Relaxed structures from a DFT study of these cases:
- a 2-atom Pd cluster on θ-TaN(0001), with a full layer of NH in the places of the next N
- a single Pd adatom on θ-TaN(0001), with a full layer of NH in the places of the next N
- a 3-atom Pd cluster on θ-TaN(0001), with a full layer of NH in the places of the next N
- a 4-atom Pd cluster on θ-TaN(0001), with a full layer of NH in the places of the next N
- a 5-atom Pd cluster on θ-TaN(0001), with a full layer of NH in the places of the next N
- a 6-atom Pd cluster on θ-TaN(0001), with a full layer of NH in the places of the next N

They can include metastable forms and reference structures, such as a clean host or a free molecule. Learned potentials proposed many of the starting structures, and made any amorphous part.

A slab (H12N48PdTa48), relaxed in PBEsol with the first 36 atoms held:
109
Lattice="10.1499 0 0 -5.0749 8.79 0 0 0 29.4" pbc="T T F"
Ta 0 0 2
Ta 5.075 0 2
Ta 2.537 1.465 2
Ta 7.612 1.465 2
Ta 0 2.93 2
Ta 5.075 2.93 2
Ta -2.538 4.395 2
Ta 2.537 4.395 2
Ta 0 5.86 2
Ta 5.075 5.86 2
Ta -2.538 7.325 2
Ta 2.537 7.325 2
N 3.383 0 3.44
N 8.458 0 3.44
N 0.846 1.465 3.44
N 5.921 1.465 3.44
N -1.692 2.93 3.44
N 3.383 2.93 3.44
N 0.846 4.395 3.44
N 5.921 4.395 3.44
N -1.692 5.86 3.44
N 3.383 5.86 3.44
N -4.229 7.325 3.44
N 0.846 7.325 3.44
Ta 0 0 4.88
Ta 5.075 0 4.88
Ta 2.537 1.465 4.88
Ta 7.612 1.465 4.88
Ta 0 2.93 4.88
Ta 5.075 2.93 4.88
Ta -2.538 4.395 4.88
Ta 2.537 4.395 4.88
Ta 0 5.86 4.88
Ta 5.075 5.86 4.88
Ta -2.538 7.325 4.88
Ta 2.537 7.325 4.88
N 3.384 0 6.309
N 8.459 0 6.31
N 0.845 1.464 6.31
N 5.921 1.465 6.308
N -1.692 2.931 6.309
N 3.383 2.93 6.308
N 0.846 4.395 6.308
N 5.92 4.395 6.308
N -1.692 5.86 6.308
N 3.383 5.86 6.309
N -4.23 7.326 6.31
N 0.846 7.325 6.308
Ta 0 0 7.763
Ta 5.077 0 7.757
Ta 2.537 1.463 7.758
Ta 7.614 1.465 7.758
Ta -0.002 2.928 7.758
Ta 5.075 2.93 7.756
Ta -2.539 4.397 7.757
Ta 2.536 4.393 7.757
Ta 0 5.86 7.756
Ta 5.073 5.862 7.758
Ta -2.538 7.327 7.758
Ta 2.539 7.325 7.758
N 3.388 0 9.151
N 8.473 0 9.172
N 0.838 1.452 9.172
N 5.924 1.465 9.155
N -1.694 2.934 9.151
N 3.381 2.927 9.155
N 0.844 4.392 9.155
N 5.919 4.398 9.155
N -1.694 5.863 9.155
N 3.381 5.856 9.152
N -4.237 7.338 9.172
N 0.849 7.325 9.155
Ta 5.081 0 10.616
Ta 2.546 1.456 10.609
Ta 7.616 1.477 10.61
Ta -0.013 2.933 10.609
Ta 5.075 2.93 10.608
Ta -2.541 4.401 10.616
Ta 2.534 4.39 10.616
Ta 0 5.86 10.608
Ta 5.062 5.857 10.61
Ta -2.529 7.335 10.609
Ta 2.541 7.313 10.61
Ta 0 0 10.653
N 3.394 0 11.845
N 5.918 1.468 11.842
N -1.697 2.94 11.845
N 3.387 2.931 11.842
N 0.844 4.399 11.842
N 5.919 4.391 11.842
N -1.688 5.86 11.842
N 3.377 5.851 11.845
N 0.843 7.322 11.842
N 8.383 0 11.862
N 0.884 1.531 11.864
N -4.191 7.259 11.863
H 3.349 0 12.866
H 8.14 0 12.872
H 5.915 1.477 12.862
H 1.014 1.757 12.87
H -1.675 2.902 12.866
H 3.397 2.929 12.862
H 0.838 4.407 12.862
H 5.913 4.383 12.863
H -1.678 5.861 12.862
H 3.399 5.887 12.866
H -4.065 7.04 12.871
H 0.839 7.313 12.862
Pd 0.013 0.006 13.495

A slab (H12N48PdTa48), relaxed in PBEsol with the first 36 atoms held:
109
Lattice="10.1499 0 0 -5.0749 8.79 0 0 0 29.4" pbc="T T F"
Ta 0 0 2
Ta 5.075 0 2
Ta 2.537 1.465 2
Ta 7.612 1.465 2
Ta 0 2.93 2
Ta 5.075 2.93 2
Ta -2.538 4.395 2
Ta 2.537 4.395 2
Ta 0 5.86 2
Ta 5.075 5.86 2
Ta -2.538 7.325 2
Ta 2.537 7.325 2
N 3.383 0 3.44
N 8.458 0 3.44
N 0.846 1.465 3.44
N 5.921 1.465 3.44
N -1.692 2.93 3.44
N 3.383 2.93 3.44
N 0.846 4.395 3.44
N 5.921 4.395 3.44
N -1.692 5.86 3.44
N 3.383 5.86 3.44
N -4.229 7.325 3.44
N 0.846 7.325 3.44
Ta 0 0 4.88
Ta 5.075 0 4.88
Ta 2.537 1.465 4.88
Ta 7.612 1.465 4.88
Ta 0 2.93 4.88
Ta 5.075 2.93 4.88
Ta -2.538 4.395 4.88
Ta 2.537 4.395 4.88
Ta 0 5.86 4.88
Ta 5.075 5.86 4.88
Ta -2.538 7.325 4.88
Ta 2.537 7.325 4.88
N 3.383 0 6.308
N 8.458 0 6.309
N 0.845 1.466 6.31
N 5.921 1.465 6.308
N -1.691 2.93 6.31
N 3.384 2.93 6.309
N 0.845 4.395 6.31
N 5.921 4.395 6.308
N -1.692 5.861 6.309
N 3.383 5.86 6.308
N -4.229 7.325 6.308
N 0.846 7.325 6.308
Ta -0.002 0.002 7.759
Ta 5.075 0 7.756
Ta 2.536 1.467 7.758
Ta 7.614 1.465 7.759
Ta 0 2.93 7.763
Ta 5.077 2.93 7.757
Ta -2.536 4.395 7.758
Ta 2.536 4.393 7.758
Ta -0.002 5.858 7.758
Ta 5.075 5.86 7.756
Ta -2.539 7.327 7.757
Ta 2.536 7.323 7.757
N 3.381 0.003 9.154
N 0.838 1.478 9.172
N 5.924 1.465 9.155
N -1.676 2.93 9.172
N 3.388 2.93 9.15
N 0.839 4.384 9.171
N 5.924 4.395 9.154
N -1.694 5.864 9.151
N 3.381 5.857 9.155
N -4.231 7.328 9.155
N 0.844 7.322 9.155
N 3.381 8.786 9.153
Ta 5.074 0 10.609
Ta 2.546 1.473 10.609
Ta 7.616 1.454 10.611
Ta 5.081 2.929 10.616
Ta -2.535 4.406 10.609
Ta 2.548 4.384 10.609
Ta -0.015 5.864 10.609
Ta 5.075 5.86 10.609
Ta -2.541 7.33 10.616
Ta 2.533 7.318 10.616
Ta 5.063 8.787 10.611
Ta 0.001 2.932 10.653
N 3.386 -0.001 11.842
N 5.918 1.461 11.842
N 3.395 2.929 11.845
N 5.918 4.398 11.842
N -1.698 5.87 11.845
N 3.387 5.861 11.842
N 0.844 7.329 11.843
N 5.918 7.321 11.842
N 3.377 8.78 11.845
N 0.883 1.403 11.859
N 8.386 2.931 11.859
N 0.886 4.465 11.873
H 3.393 0.002 12.862
H 8.468 0.017 12.866
H 0.989 1.222 12.876
H 5.913 1.456 12.863
H 3.343 2.932 12.866
H 8.179 2.933 12.876
H 5.917 4.404 12.862
H 1.061 4.769 12.854
H -1.671 5.827 12.866
H 3.402 5.857 12.863
H 0.834 7.34 12.863
H 5.917 7.314 12.863
Pd 0.066 3.039 13.496

A slab (H12N48PdTa48, net moment 0.9 μB), relaxed in r2SCAN+rVV10 with the first 36 atoms held:
109
Lattice="10.1499 0 0 -5.0749 8.79 0 0 0 29.4" pbc="T T F"
Ta 0 0 2
Ta 5.075 0 2
Ta 2.537 1.465 2
Ta 7.612 1.465 2
Ta 0 2.93 2
Ta 5.075 2.93 2
Ta -2.538 4.395 2
Ta 2.537 4.395 2
Ta 0 5.86 2
Ta 5.075 5.86 2
Ta -2.538 7.325 2
Ta 2.537 7.325 2
N 3.383 0 3.44
N 8.458 0 3.44
N 0.846 1.465 3.44
N 5.921 1.465 3.44
N -1.692 2.93 3.44
N 3.383 2.93 3.44
N 0.846 4.395 3.44
N 5.921 4.395 3.44
N -1.692 5.86 3.44
N 3.383 5.86 3.44
N -4.229 7.325 3.44
N 0.846 7.325 3.44
Ta 0 0 4.88
Ta 5.075 0 4.88
Ta 2.537 1.465 4.88
Ta 7.612 1.465 4.88
Ta 0 2.93 4.88
Ta 5.075 2.93 4.88
Ta -2.538 4.395 4.88
Ta 2.537 4.395 4.88
Ta 0 5.86 4.88
Ta 5.075 5.86 4.88
Ta -2.538 7.325 4.88
Ta 2.537 7.325 4.88
N 3.383 0 6.314
N 8.458 0 6.316
N 0.845 1.466 6.316
N 5.92 1.465 6.314
N -1.691 2.93 6.316
N 3.383 2.93 6.316
N 0.845 4.394 6.315
N 5.92 4.395 6.314
N -1.692 5.86 6.316
N 3.383 5.86 6.314
N -4.229 7.325 6.314
N 0.846 7.325 6.314
Ta -0.001 0.001 7.769
Ta 5.075 0 7.767
Ta 2.537 1.466 7.769
Ta 7.614 1.464 7.769
Ta 0 2.93 7.776
Ta 5.076 2.93 7.768
Ta -2.536 4.395 7.769
Ta 2.537 4.394 7.769
Ta -0.001 5.859 7.769
Ta 5.075 5.86 7.767
Ta -2.538 7.326 7.768
Ta 2.537 7.324 7.768
N 3.387 0.002 9.17
N 0.837 1.48 9.188
N 5.92 1.461 9.171
N -1.675 2.929 9.188
N 3.384 2.93 9.168
N 0.838 4.382 9.186
N 5.921 4.399 9.171
N -1.692 5.861 9.168
N 3.387 5.858 9.17
N 0.842 7.327 9.17
N 5.917 7.323 9.171
N 3.382 8.789 9.168
Ta 5.074 0 10.636
Ta 7.618 1.445 10.634
Ta 2.55 1.48 10.633
Ta 5.065 2.93 10.639
Ta -2.531 4.414 10.633
Ta 2.552 4.38 10.632
Ta -0.021 5.866 10.632
Ta 5.075 5.86 10.636
Ta -2.533 7.316 10.639
Ta 2.541 7.332 10.64
Ta 5.054 8.785 10.634
Ta 0 2.931 10.68
N 0.884 1.399 11.883
N 5.921 1.471 11.867
N 3.39 2.929 11.866
N 8.382 2.93 11.883
N 5.921 4.389 11.866
N 0.887 4.467 11.894
N -1.696 5.865 11.866
N 3.379 5.862 11.867
N -4.224 7.329 11.867
N 0.85 7.322 11.867
N -1.698 8.787 11.866
N 3.38 8.785 11.868
H 3.368 0.001 12.879
H 8.472 0.025 12.88
H 1.003 1.185 12.877
H 5.926 1.477 12.879
H 3.344 2.931 12.878
H 8.139 2.926 12.877
H 5.929 4.382 12.879
H 1.063 4.772 12.859
H -1.672 5.827 12.878
H 3.375 5.858 12.88
H -4.222 7.335 12.879
H 0.848 7.318 12.88
Pd 0.058 3.026 13.566

A slab (H12N48PdTa48), relaxed in RPBE with the first 36 atoms held:
109
Lattice="10.1499 0 0 -5.0749 8.79 0 0 0 29.4" pbc="T T F"
Ta 0 0 2
Ta 5.075 0 2
Ta 2.537 1.465 2
Ta 7.612 1.465 2
Ta 0 2.93 2
Ta 5.075 2.93 2
Ta -2.538 4.395 2
Ta 2.537 4.395 2
Ta 0 5.86 2
Ta 5.075 5.86 2
Ta -2.538 7.325 2
Ta 2.537 7.325 2
N 3.383 0 3.44
N 8.458 0 3.44
N 0.846 1.465 3.44
N 5.921 1.465 3.44
N -1.692 2.93 3.44
N 3.383 2.93 3.44
N 0.846 4.395 3.44
N 5.921 4.395 3.44
N -1.692 5.86 3.44
N 3.383 5.86 3.44
N -4.229 7.325 3.44
N 0.846 7.325 3.44
Ta 0 0 4.88
Ta 5.075 0 4.88
Ta 2.537 1.465 4.88
Ta 7.612 1.465 4.88
Ta 0 2.93 4.88
Ta 5.075 2.93 4.88
Ta -2.538 4.395 4.88
Ta 2.537 4.395 4.88
Ta 0 5.86 4.88
Ta 5.075 5.86 4.88
Ta -2.538 7.325 4.88
Ta 2.537 7.325 4.88
N 3.383 0 6.335
N 8.458 0 6.336
N 0.845 1.465 6.336
N 5.921 1.465 6.335
N -1.692 2.93 6.336
N 3.383 2.93 6.336
N 0.845 4.395 6.336
N 5.921 4.395 6.335
N -1.692 5.86 6.336
N 3.383 5.86 6.335
N -4.229 7.325 6.335
N 0.846 7.325 6.335
Ta -0.001 0.001 7.814
Ta 5.075 0 7.813
Ta 2.537 1.466 7.814
Ta 7.613 1.465 7.814
Ta 0 2.93 7.819
Ta 5.075 2.93 7.813
Ta -2.537 4.395 7.814
Ta 2.537 4.394 7.814
Ta -0.001 5.859 7.814
Ta 5.075 5.86 7.813
Ta -2.538 7.326 7.813
Ta 2.537 7.324 7.813
N 3.382 0.001 9.238
N 0.842 1.471 9.246
N 5.922 1.465 9.238
N -1.685 2.93 9.246
N 3.385 2.93 9.236
N 0.842 4.389 9.246
N 5.922 4.395 9.238
N -1.693 5.862 9.236
N 3.382 5.859 9.238
N -4.23 7.326 9.238
N 0.845 7.324 9.238
N 3.382 8.788 9.237
Ta 5.075 0 10.723
Ta 2.542 1.47 10.724
Ta 7.614 1.458 10.724
Ta 0 2.931 10.75
Ta 5.079 2.93 10.727
Ta -2.536 4.401 10.724
Ta 2.542 4.39 10.724
Ta -0.007 5.862 10.724
Ta 5.075 5.86 10.723
Ta -2.54 7.329 10.727
Ta 2.535 7.32 10.727
Ta 5.068 8.789 10.724
N 3.385 0 11.981
N 0.864 1.433 11.988
N 5.92 1.463 11.981
N 3.389 2.93 11.982
N 8.421 2.93 11.988
N 0.864 4.427 11.989
N 5.92 4.397 11.981
N -1.695 5.866 11.982
N 3.385 5.86 11.981
N 0.844 7.327 11.981
N 5.919 7.323 11.981
N 3.38 8.785 11.982
H 3.388 0 12.999
H 8.467 0.015 13.001
H 0.917 1.341 13.015
H 5.918 1.461 12.999
H 3.363 2.93 13.001
H 8.315 2.93 13.015
H 5.918 4.399 12.999
H 0.924 4.532 13.018
H -1.682 5.843 13.001
H 3.388 5.86 12.999
H 0.843 7.33 12.999
H 5.919 7.321 12.999
Pd 0.02 2.963 14.161

A slab (H12N48Pd2Ta48), relaxed in PBEsol with the first 36 atoms held:
110
Lattice="10.1499 0 0 -5.0749 8.79 0 0 0 29.4" pbc="T T F"
Ta 0 0 2
Ta 5.075 0 2
Ta 2.537 1.465 2
Ta 7.612 1.465 2
Ta 0 2.93 2
Ta 5.075 2.93 2
Ta -2.538 4.395 2
Ta 2.537 4.395 2
Ta 0 5.86 2
Ta 5.075 5.86 2
Ta -2.538 7.325 2
Ta 2.537 7.325 2
N 3.383 0 3.44
N 8.458 0 3.44
N 0.846 1.465 3.44
N 5.921 1.465 3.44
N -1.692 2.93 3.44
N 3.383 2.93 3.44
N 0.846 4.395 3.44
N 5.921 4.395 3.44
N -1.692 5.86 3.44
N 3.383 5.86 3.44
N -4.229 7.325 3.44
N 0.846 7.325 3.44
Ta 0 0 4.88
Ta 5.075 0 4.88
Ta 2.537 1.465 4.88
Ta 7.612 1.465 4.88
Ta 0 2.93 4.88
Ta 5.075 2.93 4.88
Ta -2.538 4.395 4.88
Ta 2.537 4.395 4.88
Ta 0 5.86 4.88
Ta 5.075 5.86 4.88
Ta -2.538 7.325 4.88
Ta 2.537 7.325 4.88
N 3.383 0.001 6.309
N 8.458 0 6.309
N 0.845 1.465 6.308
N 5.921 1.465 6.309
N -1.692 2.93 6.309
N 3.383 2.93 6.308
N 0.845 4.395 6.309
N 5.921 4.395 6.308
N -1.692 5.859 6.309
N 3.384 5.86 6.309
N -4.23 7.325 6.308
N 0.846 7.325 6.307
Ta -0.001 0.001 7.758
Ta 2.537 1.466 7.759
Ta 7.611 1.463 7.759
Ta -0.001 2.931 7.76
Ta 5.076 2.93 7.758
Ta -2.537 4.395 7.759
Ta 2.537 4.396 7.758
Ta 0 5.861 7.756
Ta 5.076 5.86 7.758
Ta -2.537 7.325 7.756
Ta 2.537 7.323 7.754
Ta -0.002 8.788 7.754
N 0.842 7.321 9.129
N 3.384 0.002 9.151
N 0.844 1.468 9.161
N 5.919 1.46 9.158
N 3.383 2.933 9.158
N 8.456 2.927 9.162
N 0.842 4.405 9.164
N 5.924 4.394 9.16
N -1.683 5.862 9.16
N 3.384 5.861 9.152
N -4.226 7.327 9.157
N 3.381 8.788 9.156
Ta 0.002 0 10.614
Ta 2.536 1.473 10.617
Ta 7.609 1.458 10.616
Ta -0.005 2.929 10.615
Ta 5.074 2.93 10.614
Ta 2.543 4.401 10.609
Ta 7.613 4.388 10.613
Ta 5.081 5.862 10.615
Ta -2.535 7.334 10.605
Ta 2.538 7.315 10.624
Ta -0.011 8.782 10.625
Ta 0 5.867 10.651
N 3.356 0.006 11.844
N 8.471 0.01 11.84
N 0.846 1.462 11.841
N 5.925 1.479 11.84
N 3.382 2.931 11.843
N 8.453 2.921 11.842
N 0.875 4.356 11.84
N 5.917 4.395 11.84
N 3.401 5.842 11.842
N -1.747 5.865 11.837
N -4.229 7.324 11.842
N 0.887 7.37 11.775
H 5.91 1.428 12.86
H 0.843 1.464 12.861
H 3.37 2.946 12.863
H 8.452 2.929 12.863
H 0.86 4.406 12.87
H 5.927 4.394 12.86
H -1.717 5.886 12.873
H 3.368 5.862 12.863
H -4.198 7.321 12.862
H -1.683 8.757 12.867
H 3.363 8.765 12.861
Pd 0.367 6.695 13.507
H 0.72 6.062 15.118
Pd -0.533 6.842 15.835

A slab (H12N48Pd2Ta48), relaxed in PBEsol with the first 36 atoms held:
110
Lattice="10.1499 0 0 -5.0749 8.79 0 0 0 29.4" pbc="T T F"
Ta 0 0 2
Ta 5.075 0 2
Ta 2.537 1.465 2
Ta 7.612 1.465 2
Ta 0 2.93 2
Ta 5.075 2.93 2
Ta -2.538 4.395 2
Ta 2.537 4.395 2
Ta 0 5.86 2
Ta 5.075 5.86 2
Ta -2.538 7.325 2
Ta 2.537 7.325 2
N 3.383 0 3.44
N 8.458 0 3.44
N 0.846 1.465 3.44
N 5.921 1.465 3.44
N -1.692 2.93 3.44
N 3.383 2.93 3.44
N 0.846 4.395 3.44
N 5.921 4.395 3.44
N -1.692 5.86 3.44
N 3.383 5.86 3.44
N -4.229 7.325 3.44
N 0.846 7.325 3.44
Ta 0 0 4.88
Ta 5.075 0 4.88
Ta 2.537 1.465 4.88
Ta 7.612 1.465 4.88
Ta 0 2.93 4.88
Ta 5.075 2.93 4.88
Ta -2.538 4.395 4.88
Ta 2.537 4.395 4.88
Ta 0 5.86 4.88
Ta 5.075 5.86 4.88
Ta -2.538 7.325 4.88
Ta 2.537 7.325 4.88
N 3.383 -0.001 6.309
N 8.458 0 6.307
N 0.846 1.464 6.309
N 5.92 1.465 6.309
N -1.693 2.931 6.309
N 3.384 2.93 6.307
N 0.846 4.396 6.307
N 5.92 4.395 6.308
N -1.692 5.861 6.308
N 3.383 5.86 6.309
N -4.229 7.325 6.31
N 0.845 7.325 6.309
Ta -0.001 0.001 7.756
Ta 5.076 0 7.759
Ta 2.537 1.464 7.759
Ta 7.615 1.466 7.755
Ta -0.001 2.93 7.755
Ta 5.075 2.929 7.759
Ta -2.539 4.396 7.759
Ta 2.537 4.394 7.758
Ta -0.001 5.861 7.757
Ta 5.074 5.861 7.759
Ta -2.539 7.326 7.761
Ta 2.539 7.324 7.753
N 8.463 0.005 9.127
N 3.388 0 9.162
N 0.84 1.459 9.159
N 5.928 1.464 9.159
N 3.384 2.926 9.16
N 8.455 2.929 9.151
N 0.843 4.393 9.156
N 5.917 4.398 9.159
N -1.695 5.864 9.161
N 3.382 5.858 9.151
N 0.847 7.325 9.154
N 5.912 7.335 9.166
Ta 2.546 1.461 10.613
Ta 7.629 1.472 10.627
Ta -0.008 2.933 10.602
Ta 5.077 2.931 10.614
Ta 2.532 4.389 10.615
Ta 7.605 4.402 10.617
Ta -0.003 5.856 10.614
Ta 5.066 5.86 10.613
Ta -2.536 7.329 10.616
Ta 2.541 7.314 10.62
Ta 0.007 8.788 10.616
Ta 10.142 0.01 10.653
N 3.393 0.001 11.843
N 0.872 1.518 11.833
N 5.906 1.465 11.84
N 3.386 2.933 11.84
N -1.68 2.962 11.841
N 0.847 4.394 11.841
N 5.92 4.398 11.845
N 3.388 5.834 11.842
N -1.69 5.861 11.842
N 0.827 7.317 11.839
N 5.935 7.287 11.844
N 3.318 8.75 11.768
H 3.397 0.01 12.863
H 0.837 1.52 12.868
H 5.961 1.454 12.861
H -1.653 2.902 12.866
H 3.381 2.926 12.86
H 0.829 4.358 12.861
H 5.916 4.41 12.865
H -1.688 5.862 12.862
H 3.379 5.876 12.862
H 0.877 7.33 12.859
H 5.904 7.326 12.869
Pd 9.147 0.267 13.511
H 4.415 8.647 15.19
Pd -0.731 1.421 15.714

A slab (H12N48Pd2Ta48), relaxed in PBEsol with the first 36 atoms held:
110
Lattice="10.1499 0 0 -5.0749 8.79 0 0 0 29.4" pbc="T T F"
Ta 0 0 2
Ta 5.075 0 2
Ta 2.537 1.465 2
Ta 7.612 1.465 2
Ta 0 2.93 2
Ta 5.075 2.93 2
Ta -2.538 4.395 2
Ta 2.537 4.395 2
Ta 0 5.86 2
Ta 5.075 5.86 2
Ta -2.538 7.325 2
Ta 2.537 7.325 2
N 3.383 0 3.44
N 8.458 0 3.44
N 0.846 1.465 3.44
N 5.921 1.465 3.44
N -1.692 2.93 3.44
N 3.383 2.93 3.44
N 0.846 4.395 3.44
N 5.921 4.395 3.44
N -1.692 5.86 3.44
N 3.383 5.86 3.44
N -4.229 7.325 3.44
N 0.846 7.325 3.44
Ta 0 0 4.88
Ta 5.075 0 4.88
Ta 2.537 1.465 4.88
Ta 7.612 1.465 4.88
Ta 0 2.93 4.88
Ta 5.075 2.93 4.88
Ta -2.538 4.395 4.88
Ta 2.537 4.395 4.88
Ta 0 5.86 4.88
Ta 5.075 5.86 4.88
Ta -2.538 7.325 4.88
Ta 2.537 7.325 4.88
N 3.383 0 6.308
N 8.458 0 6.309
N 0.846 1.465 6.309
N 5.92 1.465 6.309
N -1.692 2.93 6.307
N 3.383 2.93 6.309
N 0.846 4.395 6.308
N 5.92 4.395 6.308
N -1.692 5.861 6.307
N 3.384 5.859 6.308
N -4.229 7.324 6.308
N 0.845 7.325 6.309
Ta 0 -0.001 7.759
Ta 5.077 -0.001 7.76
Ta 2.539 1.465 7.759
Ta 7.613 1.465 7.759
Ta -0.001 2.928 7.755
Ta 5.076 2.93 7.758
Ta 2.537 4.394 7.758
Ta 7.611 4.394 7.75
Ta -0.001 5.859 7.756
Ta 5.074 5.861 7.758
Ta -2.537 7.326 7.757
Ta 2.538 7.324 7.761
N 8.45 2.916 9.147
N 5.918 4.398 9.146
N -1.693 5.861 9.145
N 8.453 0.006 9.173
N 0.847 1.462 9.153
N 5.934 1.467 9.17
N 3.385 2.931 9.158
N 0.844 4.396 9.153
N 3.381 5.861 9.16
N -4.231 7.327 9.16
N 0.847 7.324 9.158
N -1.687 8.789 9.158
Ta 0.008 0.004 10.612
Ta 2.539 1.464 10.617
Ta 7.621 1.467 10.64
Ta 0.004 2.922 10.611
Ta 5.079 2.941 10.614
Ta 2.535 4.393 10.617
Ta 7.601 4.399 10.597
Ta -0.007 5.853 10.614
Ta 5.075 5.859 10.624
Ta -2.536 7.324 10.617
Ta 2.53 7.319 10.614
Ta 0.006 8.785 10.614
N 0.859 1.465 11.841
N 5.872 1.467 11.841
N 3.381 2.928 11.842
N 0.848 4.396 11.839
N 5.935 4.395 11.844
N -1.7 5.853 11.834
N 3.383 5.859 11.846
N -4.225 7.318 11.846
N 0.838 7.315 11.842
N -1.694 8.788 11.841
N -1.637 3.015 11.874
N 3.403 8.769 11.873
H 0.776 1.506 12.862
H 5.861 1.513 12.868
H 3.392 2.928 12.862
H -1.582 3.707 12.871
H 6.089 4.342 12.864
H 0.755 4.361 12.861
H -1.733 5.681 12.866
H 3.378 5.83 12.866
H -4.202 7.308 12.867
H 0.819 7.303 12.862
H 3.469 8.499 12.869
H -1.695 8.782 12.861
Pd 8.152 1.813 13.475
Pd -1.852 4.07 14.594

A slab (H12N48Pd2Ta48), relaxed in PBEsol with the first 36 atoms held:
110
Lattice="10.1499 0 0 -5.0749 8.79 0 0 0 29.4" pbc="T T F"
Ta 0 0 2
Ta 5.075 0 2
Ta 2.537 1.465 2
Ta 7.612 1.465 2
Ta 0 2.93 2
Ta 5.075 2.93 2
Ta -2.538 4.395 2
Ta 2.537 4.395 2
Ta 0 5.86 2
Ta 5.075 5.86 2
Ta -2.538 7.325 2
Ta 2.537 7.325 2
N 3.383 0 3.44
N 8.458 0 3.44
N 0.846 1.465 3.44
N 5.921 1.465 3.44
N -1.692 2.93 3.44
N 3.383 2.93 3.44
N 0.846 4.395 3.44
N 5.921 4.395 3.44
N -1.692 5.86 3.44
N 3.383 5.86 3.44
N -4.229 7.325 3.44
N 0.846 7.325 3.44
Ta 0 0 4.88
Ta 5.075 0 4.88
Ta 2.537 1.465 4.88
Ta 7.612 1.465 4.88
Ta 0 2.93 4.88
Ta 5.075 2.93 4.88
Ta -2.538 4.395 4.88
Ta 2.537 4.395 4.88
Ta 0 5.86 4.88
Ta 5.075 5.86 4.88
Ta -2.538 7.325 4.88
Ta 2.537 7.325 4.88
N 3.383 0 6.309
N 8.458 0.001 6.309
N 0.846 1.465 6.309
N 5.92 1.465 6.307
N -1.692 2.93 6.308
N 3.383 2.93 6.309
N 0.846 4.395 6.308
N 5.92 4.395 6.31
N -1.691 5.86 6.309
N 3.383 5.859 6.31
N -4.229 7.325 6.307
N 0.845 7.325 6.308
Ta 5.074 0.001 7.758
Ta 2.537 1.463 7.759
Ta 7.612 1.466 7.758
Ta 0.001 2.929 7.759
Ta 5.074 2.931 7.76
Ta -2.538 4.396 7.758
Ta 2.538 4.394 7.759
Ta 0.001 5.86 7.758
Ta 5.075 5.861 7.756
Ta -2.538 7.323 7.753
Ta 2.538 7.325 7.756
Ta 5.073 8.788 7.755
N 5.916 7.322 9.127
N 8.46 0.002 9.151
N 0.843 1.459 9.159
N 5.918 1.468 9.16
N -1.693 2.934 9.159
N 3.381 2.926 9.162
N 0.849 4.393 9.16
N 5.916 4.406 9.164
N -1.69 5.86 9.151
N 3.392 5.862 9.16
N 0.849 7.326 9.157
N -1.693 8.788 9.155
Ta 5.078 -0.001 10.614
Ta 2.535 1.458 10.616
Ta 7.61 1.473 10.617
Ta -0.002 2.929 10.614
Ta 5.07 2.929 10.615
Ta -2.532 4.4 10.611
Ta 2.537 4.386 10.614
Ta 0.007 5.861 10.615
Ta -2.534 7.315 10.621
Ta 2.539 7.333 10.604
Ta 5.061 8.782 10.625
Ta 5.073 5.869 10.652
N 3.397 0.011 11.839
N 8.428 0.005 11.843
N 0.852 1.478 11.841
N 5.919 1.462 11.841
N 3.378 2.922 11.843
N 8.456 2.931 11.844
N 0.842 4.393 11.84
N 5.949 4.361 11.842
N -1.673 5.842 11.841
N 3.327 5.863 11.835
N 0.846 7.323 11.842
N -4.176 7.369 11.77
H 0.836 1.429 12.861
H 5.915 1.463 12.861
H 3.373 2.924 12.863
H 8.448 2.942 12.864
H 0.85 4.393 12.861
H 5.933 4.401 12.869
H -1.709 5.867 12.862
H 3.356 5.887 12.868
H 0.878 7.32 12.862
H -1.716 8.765 12.859
H 3.391 8.754 12.866
Pd 5.426 6.779 13.518
H 5.706 6.168 15.146
Pd 4.488 7.053 15.815
